Within DFT-r2SCAN, Cr3Hf on amorphous HfO2 (remark: a learned potential made the glass) is found to have a work function of the parted electrode of 3.620 eV and a unrelaxed work of separation of 3.343 J/m². crystalline ZrAlN$_2$/a-ZrO$_2$, interfacial oxygen 2 nm⁻² was studied in DFT-r2SCAN (remark: a learned potential made the glass), where its work function of the parted electrode equals 4.563 eV and its unrelaxed work of separation equals 4.279 J/m². Within DFT-r2SCAN, crystalline AlTc/a-Al$_2$O$_3$, interfacial oxygen 4.5 nm⁻² (remark: a learned potential made the glass) is found to have a work function of the parted electrode of 4.889 eV and a unrelaxed work of separation of 2.606 J/m². Ta3Pt on amorphous Al2O3 was studied in DFT-r2SCAN (remark: a learned potential made the glass), where its work function of the parted electrode equals 4.107 eV and its unrelaxed work of separation equals 2.876 J/m². Within DFT-r2SCAN, W$_3$Nb/a-Al$_2$O$_3$ (remark: a learned potential made the glass) is found to have a work function of the parted electrode of 3.901 eV and a unrelaxed work of separation of 2.869 J/m². Within DFT-r2SCAN, Al$_3$W/a-ZrO$_2$ (remark: a learned potential made the glass) is found to have a work function of the parted electrode of 4.164 eV and a unrelaxed work of separation of 1.975 J/m². Within DFT-r2SCAN, Ni$_3$Ca/a-Al$_2$O$_3$ (remark: a learned potential made the glass) is found to have a work function of the parted electrode of 2.596 eV and a unrelaxed work of separation of 2.013 J/m². HfNi/a-Al$_2$O$_3$ was studied in DFT-r2SCAN (remark: a learned potential made the glass), where its work function of the parted electrode equals 3.627 eV and its unrelaxed work of separation equals 2.932 J/m². largely disordered LuRu/a-HfO$_2$ was studied in DFT-r2SCAN (remark: a learned potential made the glass), where its work function of the parted electrode equals 3.154 eV and its unrelaxed work of separation equals 4.604 J/m². Within DFT-r2SCAN, crystalline ScTaC$_2$/a-ZrO$_2$, interfacial oxygen 7 nm⁻² (remark: a learned potential made the glass) is found to have a work function of the parted electrode of 5.221 eV. crystalline ruthenium/a-HfO$_2$, interfacial oxygen 2 nm⁻² was studied in DFT-r2SCAN (remark: a learned potential made the glass), where its work function of the parted electrode equals 5.471 eV and its unrelaxed work of separation equals 1.699 J/m². Within DFT-r2SCAN, crystalline W$_3$TiN$_4$/a-HfSiO$_4$, interfacial oxygen 2 nm⁻² (remark: a learned potential made the glass) is found to have a work function of the parted electrode of 4.549 eV and a unrelaxed work of separation of 2.074 J/m².